First-principles data

Compound & Symmetry & Case & Functional & Result \\
\hline
NaGe$_2$N$_3$ & Cmc2$_1$, #36 & under uniaxial strain of -1.5% in the [010] direction & PBE & mean atomic volume 12.5 Å^3/atom \\
HgCl & I4/mmm & - & rev-vdW-DF2 & calculated direct band gap 2.938 eV \\